Calculated properties

| Formula | Symmetry | Case | Functional | Remark | Result | measured |
|---|---|---|---|---|---|---|
| rhombohedral BiSbS₃ | R3m | two-dimensional (2D) nanosheet, 3-layer slab | HSE06@PBE | doubtful | ionization potential 5.99 eV | - |
| alpha-Zr | - | - | PBE | - | lattice constant a 3.230 Å; unit-cell parameter c 5.178 Å; ρ 6.475 g/cm³; mean nearest-neighbour (NN) spacing 3.191 Å; minimum nearest-neighbour distance 3.191 Å | a = 3.23, c = 5.133 Å (hcp, 298 K), density 6.49 g/cm³ (hcp, 298 K) |
| Ta₂C | - | (101̄0)-oriented film, approx. thickness 8 Å, W instead of the outermost Ta | PBE | - | electron work function 4.05 eV | - |
| (110) chalcopyrite CuInSe₂ surface | I4̄2d | slab thickness = 4.2 Å | PBE | - | mean nearest-neighbour (NN) spacing 2.459 Å; film thickness t from the outermost nuclear positions 2.715 Å; minimum nearest-neighbour distance 2.348 Å | - |